Calculations on TiNb3 [#129] with GGA-PBEsol yield a density of states within about 0.2 eV of the Fermi level of 1.702 states/eV per atom.
With GGA-PBEsol, we obtain for AgAuSn8 [#21] (+2% biaxial (100) strain at constant perpendicular cell length) (remark: doubtful) a density of states within about 0.2 eV of the Fermi level of 0.474 states/eV per atom and an energy relative to the unstrained cell of 7.895 meV/atom.
Calculations on Zr2CSi [Pmc21] with r²SCAN yield a density of states within about 0.2 eV of the Fermi level of 0.234 states/eV per atom.
With OFR2, we obtain for MgAg3 [#47] a density of states within about 0.2 eV of the Fermi level of 0.290 states/eV per atom and a mean Fermi velocity of 10.88 10⁵ m/s.
Calculations on MoNi2 [#227] with WC yield a density of states within about 0.2 eV of the Fermi level of 1.323 states/eV per atom.
With r²SCAN, we obtain for OsSi2 [#123] a density of states within about 0.2 eV of the Fermi level of 0.192 states/eV per atom.
Calculations on Ni7Ag [#225] (keeping the Pd7Ag lattice) with HSE (remark: doubtful) yield a density of states within about 0.2 eV of the Fermi level of 0.271 states/eV per atom.
With HSE, we obtain for Sc2Pd3Pt [#166] (keeping the Sc2Co3Pt lattice) a density of states within about 0.2 eV of the Fermi level of 0.482 states/eV per atom.
With r²SCAN, we obtain for PtAg2CuAl4 [#156] a density of states within about 0.2 eV of the Fermi level of 0.172 states/eV per atom.
Calculations on L12 MnNi3 (uniaxial [110] strain of +1%) with rVV10+SOC yield a density of states within about 0.2 eV of the Fermi level of 1.057 states/eV per atom, a largest spin moment on one atom of 3.125 μB and a largest orbital moment on one atom, in size of 0.027 μB. In the lab, unstrained MnNi3 (Pm-3m) shows an ordered moment of 3.15 μB (for Mn, atomically ordered alloy, approximate value).
Calculations on Ni2Si3 [#194] with AM05 yield a density of states within about 0.2 eV of the Fermi level of 0.275 states/eV per atom.
With vdW-DF3-opt2, we obtain for hexagonal WC a density of states within about 0.2 eV of the Fermi level of 0.149 states/eV per atom.
Calculations on Ti3Si [#59] with PBEsol+SOC yield a density of states within about 0.2 eV of the Fermi level of 0.769 states/eV per atom.
Calculations on BaRhCoP2 [I-4m2] with MS-PBEl yield a density of states within about 0.2 eV of the Fermi level of 0.634 states/eV per atom.
Calculations on Mo3Ru2Ni [#187] with LDA yield a density of states within about 0.2 eV of the Fermi level of 0.877 states/eV per atom.
Calculations on TiV2Ru [#216] with vdW-DF-cx yield a density of states within about 0.2 eV of the Fermi level of 1.120 states/eV per atom and a mean Fermi velocity of 3.839 10⁵ m/s.